Simulation summary

Calculations on Cs1 Ge1 Rh1 (#129) with r²SCAN yield a total magnetic moment per atom of 0.0 Bohr magnetons per atom.
Calculations on Ca2 Hf1 O10 Ta2 Tl2 (#14) with r²SCAN yield a total magnetic moment per atom of 0.0 Bohr magnetons per atom.